formula; case; theory; remark; result
amorphous SiOCN with 11% H (modelled as Si40O40N18C10H14); reaction Si-O + H2 → Si-H + H-O of one molecule with one Si-O bond, at the bond with the lowest transition state found; PBE0-D3(BJ) on r2SCAN+rVV10 geometries; "barely checked against measurements; the glass is a bond-switching model; probably about 0.2 eV too low, to judge by coupled cluster on molecules"; activation energy Ea from the lowest-energy pre-reaction state at the bond 1.79 eV
low-density a-InGaZnO4 model with ρ = 5.24 g·cm⁻³; "Ga atom (neighbours O at 1.83, 1.85 and 1.94 Å; H at 1.59 Å; nearest metal Ga at 3.02 Å; 1.59 Å from the defect) at an O vacancy holding one H (charge +1; as H on metal; the missing O was bonded to 2 Ga and 1 Zn; nearest metals Ga at 1.8 Å, Zn at 2.0 Å, Ga at 2.7 Å, Zn at 3.1 Å and Zn at 3.6 Å)"; r²SCAN; "such values missed their lab check; a learned potential made the glass"; "⁷¹Ga C_Q 16.7 MHz; quadrupolar asymmetry parameter ηQ 0.84"